[vdW-DF-cx] trigonal ordered HfS₁.₂Se₀.₈ (space group P3m1, No. 156), point defect Y_{Hf} (site 4 of 5), site fraction 1/15 (remark: doubtful: it includes the strain energy of another functional's geometry): substitution energy = 0.2 eV